According to r2SCANh, zinc blende gallium monophosphide has a magnetic moment per atom of 0.0 Bohr magnetons per atom.

At the DFT-r2SCAN level, La₃Co₈ (Im-3m) shows a magnetic moment per atom of 1.0 Bohr magnetons per atom.

At the r2SCAN+rVV10 level, B1 barium monoselenide shows a magnetic moment per atom of 0.0 Bohr magnetons per atom.

According to r2SCAN+U, Mn₂PtO₆ (Pnnm) has a magnetic moment per atom of 0.0 Bohr magnetons per atom.